[r²SCAN+U] F5NiZn (space group C2/c) (remark: elastically unstable): elastic stiffness C46 = 12.0 GPa
[r²SCAN+rVV10 shifted to the HSE06 gap] UO2Br2·3H2O (space group P21/c): energy at which direct absorption first reaches 1 per micrometre = 3.37 eV, calculated absorption edge offset above E_g = 0.01 eV, energy at which direct absorption first reaches 10 per micrometre = 3.50 eV, coefficient of direct absorption for 589 nm light = 0.00 per μm, theoretical maximum power conversion efficiency of a 0.5 μm thick solar cell from direct absorption = 1.8 %
[r²SCAN+U] CoF6PbRb2 (space group C2/m): total magnetic moment per atom = 0.00 μB per atom
[r2SCAN] URuSn (space group P-62m): volume = 20.9 Å3/atom
[r2SCAN] LaPt3Si2 (space group C2/m): occupation n_3p per Si atom = 2.8, centroid of the occupied Si 3p PDOS (E_F = 0) = -4.46 eV
[r2SCAN] Mn2Pd8Sn (space group C2/m): electronic density of states N(E_F) with SO coupling = 0.34 per eV per atom
[r2SCAN] CaGa6Y (space group Pmm2): bandwidth of hyperbolic dispersion = 0.00 eV, average imaginary part of the interband relative permittivity (800–2500 nm) = 50
[r2SCAN] O12ScY7 (space group C2/c): effective mass of electrons at an angle of 5° to the normal of the ab plane = 0.65 mₑ, m_e* along b = 0.66 mₑ, electron effective mass at 5° from the a axis = 0.69 mₑ
[r2SCAN] Ga6Zr5 (space group Cmmm): first-neighbor distance r(Ga–Ga) = 2.34 angstrom, distance between the nearest zirconium and gallium atoms = 2.80 angstrom
[r²SCAN+rVV10 shifted to the HSE06 gap] Li2PbSb2Sr (space group P-3m1): refractive index perpendicular to the c axis at 589 nm = 4.97, index of refraction along c at a wavelength of 589 nm = 5.14
[r2SCAN] MgPdPt (space group Pnma): unscreened Drude plasma energy = 4.33 eV, minimum unscreened plasma energy over polarizations = 3.93 eV, −ε_1/ε_2 at 633 nm = 0.32, fraction of incident sunlight absorbed by an opaque specimen = 38 %, visible light transmission (VLT) through a 10 nm film = 25 %, bandwidth of hyperbolic dispersion = 0.00 eV
[r2SCAN] AgAuLa2 (space group Pmc21): imaginary part of the interband dielectric function at 3 eV = 8.4, imaginary part of the interband dielectric function at 5 eV = 5.7
[r2SCAN] C3CrWY2 (space group Cm): Curie point temperature = 189 K, molecular-field ordering temperature = 257 K, Curie-Weiss temperature θ_CW = 257 K, magnon bandwidth = 214 meV
[r2SCAN] Ca2NiZn7 (space group P-4m2): PDOS(E_F) of calcium 3d orbitals per eV per atom of Ca = 0.60, PDOS(E_F) of nickel 3d orbitals per eV per atom of Ni = 0.63, PDOS(E_F) of zinc 3d orbitals per eV per atom of Zn = 0.007
[HSE06] pyrite-type MgTe2: calculated band gap = 1.82 eV
[r2SCAN] Gd2Ti2O7 (space group Cmc21): density-of-states mass of conduction electrons = 5.6 mₑ, effective conduction band density of states (300 K) = 3.3e+20 per cm³, spacing of the two lowest conduction bands in the spin channel of the CBM = 0.01 eV, energy separation to the opposite-spin conduction band minimum = 0.03 eV, hole effective mass = 4.6 mₑ, hole DOS mass m_dh = 5.3 mₑ